DFT results

Task: estimate the r²SCAN result for bromine substituting for sulfur (Br_S) in a sheet of TaSSe (1/12 substitution).
Answer: lattice constant a 3.410 Å, height between the outermost atoms 3.510 Å, mean distance from the doped site to its 3 nearest neighbours 2.759 Å and change in area per atom 0.271 %